Simulation summary

wurtzite gallium(III) nitride in P63mc, no. 186, (Mn_{Ga} + In_{Ga}) complex, charge +1, spin 3/2, about C1 symmetry, nucleus: Ga with 4 N at 1.92 to 1.95 Å, 3.26 Å from the atom with the most spin | PBEsol on HSE06 geometries (remark: the isotropic part lacks core polarization) | isotropic ⁶⁹Ga hyperfine coupling a: 30.4 MHz | axial ⁶⁹Ga hyperfine coupling b (A∥ = a + 2b): 2.19 MHz
β-gallium(III) oxide, Mo_{Ga}, charge 0, spin 3/2, on the Ga site with 6 O at a mean 2.00 Å, about Cs symmetry, nucleus: Ga with 4 O at 1.83 to 1.87 Å, 3.43 Å from the atom with the most spin, mean of 2 alike | HSE06 (remark: the isotropic part lacks core polarization) | isotropic ⁶⁹Ga hyperfine coupling a: 13.4 MHz | axial ⁶⁹Ga hyperfine coupling b (A∥ = a + 2b): 0.69 MHz